First-principles data

According to SevenNet-0 (machine-learned potential), Li2TaNbO6 (C2) (remark: doubtful: the cell and its end members may not have kept one structure) has a formation energy referenced to the C2/m phases of LiNbO3 and LiTaO3 of 1.079 meV atom⁻¹.